First-principles data

According to PBEsol + Boltzmann transport with a constant mean free path, cubic ZrC (r2SCAN lattice parameters and atomic positions) (remark: not checked against measurements) has a [ρ(B) − ρ(0)]/ρ(0) (orbital, B ⊥ J, mean of three axes, Bλ = 100 T nm) of 1.9 %, a [ρ(B) − ρ(0)]/ρ(0) (orbital, B ⊥ J, mean of three axes, Bλ = 1000 T nm) of 77 %, a three-axis-averaged longitudinal orbital magnetoresistance at Bλ = 100 T·nm of 0.29 % and a three-axis-averaged longitudinal orbital magnetoresistance at Bλ = 1000 T·nm of 4.2 %. At the HSE06-D3(BJ)//r²SCAN+rVV10 level, the reaction O-[C5H13O2Si]* + HfCp(NMe2)3 → O-Hf(C5H5)(NMe2)2* + [C5H13O2Si]NMe2 (HfCp(NMe2)3 = (cyclopentadienyl)tris(dimethylamido)hafnium) at a full inhibitor layer of trimethoxy(propyl)silane (bound by Si(nPr)(OMe)3 + H* → SiC5H13O2* + CH4O; 2.8 per nm²) on non-crystalline SiO2 with 4.1 surface OH groups per square nanometer (slab cell with a surface area of 1.45 nm²) (remark: not checked against measurements; from a constrained structure, not a true saddle; one patch of a glass that a learned potential made; the slab has a lower form) shows a transition-state level, with the zero of energy at the separated reactants of 3.83 eV and an energy barrier with respect to the adsorbed state of 4.55 eV.